Computed values

With revPBE+D3(BJ), we obtain for AlInGa2Sb2As2 (space group Pm) an energy of mixing from AlInGa2Sb4 and AlInGa2As4 in the Pm structure of 23.15 meV/atom.